Q: What does GGA-PBE give for the (010) facet of monoclinic Nb1 Si4 Ti1 (P21/m) (film thickness 3.6 Å)?
A: The E_vac − E_F is 4.45 eV.